Computed values

Crystal & Case & Method & Remark & Result \\
\hline
Au at the Σ3 (110) twist grain boundary in bcc Mo & one solute atom per 0.84 nm² & r²SCAN & not checked against measurements & energy change on moving the solute from a substitutional site in bulk Mo to the free-surface site where cleavage leaves it -1.72 eV \\
In at the coincidence interface of Mo(110) with β-Si3N4(0001) & one solute atom per 1.05 nm², matched at 15:2 surface cells, rotated by 19.5°, Si3N4 strained by 3.6% and 1.5% & r²SCAN & not checked against measurements; an idealized interface, with no sites tried inside the Si3N4; the fracture surfaces are metastable; the parted face has a broken bond, near which the guest sits; includes a transfer of charge that parted faces wouldn't have & solute segregation energy to the free Si₃N₄ fracture surface relative to a substitutional site in bulk Mo (negative if bound) -2.54 eV \\
Zn segregated to the coincidence interface between Mo(110) and Ru(0001) & one impurity atom per 1.05 nm², near-coincidence match of 15:16 surface cells, in-plane rotation 24.7°, misfit accommodated by straining the ruthenium 3% and 0.9% & r²SCAN & not checked against measurements; an idealized interface, with no sites tried inside the Ru & free-surface segregation energy of a solute from a substitutional site in bulk Mo to the Mo fracture surface (negative if bound) -1.03 eV \\
Sb-segregated Mo(110)/TiN(001) coincidence interface & area per solute 0.84 nm², supercell with 12:10 surface cells, rotation angle 26.2°, in-plane strains in TiN of -1.9% and -4.1% & r²SCAN & not checked against measurements; an idealized interface, with no sites tried inside the TiN; the fracture surfaces are metastable & solute segregation energy to the free TiN fracture surface relative to a substitutional site in bulk Mo (negative if bound) -0.35 eV \\